Simulation summary

MnAg2MgO4 (P2/m, no. 10), neutral Ag-site vacancy (V_Ag) (site 1 of 2), supercell size: 32 atoms, reference: pure elements by revTPSS (remark: doubtful: it includes the strain energy of another functional's geometry) -> defect formation energy 1.66 eV
BiIn2Ag9 (P4/mmm, no. 123), neutral In-site vacancy (V_In), supercell size: 24 atoms, reference: pure elements by mBEEF (remark: doubtful: it includes the strain energy of another functional's geometry) -> defect formation energy 0.88 eV